Computed values

## the reaction TaH(CH3)3Cl* + H* → Ta(CH3)3Cl* + H2* on Al-terminated Al3Ta(110)
r2SCAN+rVV10//rev-vdW-DF2 results
remark: the same calculation in rev-vdW-DF2 missed its lab check; the saddle is only one stage's, and another may be higher; DFT didn't follow the whole path
activation barrier from reactants adsorbed at infinite separation: 0.94 eV

## HF* → F* + H* on Al/Rh-terminated RhAl(110)
rev-vdW-DF2 results
remark: this method missed its lab check
activation barrier relative to the adsorbed reactant: 0.09 eV
transition-state energy relative to the gas-phase reactant: -0.15 eV

## gas-phase dissociative ionization e⁻ + GaH2(NHMe) → GaH(NHMe) + H⁺ + 2 e⁻
ωB97M-V//ωB97X-D3(BJ) results
remark: not checked against measurements
thermochemical threshold at 0 K: 16.93 eV

## amorphous Al2O3 with 7.2 OH per nm², reaction O-H* + MoCl5 → O-MoCl4* + HCl at a full inhibitor layer of CF3C2H4SH (bound by CF3C2H4SH + OH* → C3H4SF3* + H2O; 2.7 per nm²), 1.11 nm² cell
r2SCAN+rVV10 results
remark: an unconfirmed saddle; one patch of a glass that a learned potential made; other bonds change too; the slab has a lower form
Bader charge on the reacting O atom in the transition state: -1.25 e
Bader charge on the reacting H atom in the transition state: 0.48 e
Bader charge on the reacting Mo atom in the transition state: 2.18 e
Bader charge on the reacting Cl atom in the transition state: -0.54 e

## amorphous InGaZnO₄ with 6.9 OH/nm², band of the bend of OH bonded to Ga and In (the 3rd highest in wavenumber of 3 such; 2 modes per cell), cell area 1.2 nm²
rev-vdW-DF2 results
remark: not checked against measurements; one small patch, and a learned potential made the glass
IIR per cell (E ⊥ surface): 12 km/mol

## SiBrI3 adsorbed on Si-terminated TiSi(210) (axes b < c < a)
rev-vdW-DF2 results
remark: an adsorbate has partly split; some starts fell apart, so it may be short-lived
adsorption zero-point energy difference, adsorbed minus free state: -0.02 eV
total net Bader charge summed over the adsorbate atoms: -0.88 e
adsorbate-induced work function change, one adsorbate per 0.97 nm²: 0.73 eV
wavenumber of the stiffest harmonic adsorbate mode: 353 cm^-1

## zinc-blende SiC, vacancy–vacancy complex (VC–VSi), 3C polytype, charge -1, spin 1/2, about Cs symmetry, nucleus: C with 3 Si at 1.79 to 1.80 Å, 3.3 Å from the atom with the most spin, mean of 2 alike
HSE results
smallest-magnitude principal component of the carbon-13 HFC tensor: 22.3 MHz
intermediate-magnitude principal value of the ¹³C hyperfine tensor: 22.6 MHz
¹³C hyperfine principal value Azz (largest in magnitude): 43.1 MHz
core contribution to A_iso(¹³C): -7.36 MHz

## Cu, substitutional vanadium dopant
GGA-PBEsol results
remark: this method missed its lab check
relaxation volume: 3.0 Å3
dE_f/dε for biaxial strain in the (111) plane, tension positive: -40 meV/%
slope of defect formation energy vs. axial tensile strain, uniaxial stress in the [100] direction: -6 meV/%

## amorphous SiO₂ with 4.1 OH groups/nm², Cl atom (bonded to Hf; accepting an H bond from O; one of 4 alike) of intact adsorbed HfCl4, adsorbed at an areal density of 0.69/nm²
HSE06 ΔSCF on r2SCAN+rVV10 geometries results
remark: its lab check passed, but had no case like this; one small patch, and a learned potential made the glass; the surface is metastable, as it has a lower form
Cl 2p3/2 binding energy (referenced to the vacuum level of the adsorbate-free surface, calibrated to one measured line): 204.17 eV

## cubic zinc-blende AlN with 25% of the cations substituted by Ca and 25% by Si, σ = 0, single SQS configuration, Al₂₄Ca₁₂Si₁₂N₄₈
HSE06 on r2SCAN+rVV10 geometries results
remark: not checked against measurements
valence-band-edge shift from the wurtzite phase, referenced to the anions: 0.28 eV
lowest unoccupied level relative to that of the wurtzite phase, aligned at the anions: -0.18 eV

## Cl diffusion along the Σ5(310)[001] symmetric tilt GB in bcc Mo
r²SCAN results
remark: this method missed its lab check
Q ∥ [001] (incl. any defect formation): 1.18 eV
Q ∥ [13̄0] (incl. any defect formation): 1.18 eV
activation energy in the easiest direction minus the bulk value: -1.89 eV
Ea,gb(min) − Ea,bulk + ΔE_seg: -3.69 eV

## formation of [Cu(C₂H₃O₂)₂]⁻ from [Cu(C₂H₃O₂)(H₂O)] and C₂H₃O₂⁻ in aqueous solution with release of H₂O, ligand, in any protonation state: acetate
r2SCAN-D4/SMD//B3LYP-D4 with 12 explicit outer waters results
remark: the same calculation in ωB97M-V/SMD missed its lab check; the method's mean absolute error on like measurements is 1.9 log units
base-10 logarithm of the binding constant K at 25 °C: 0.2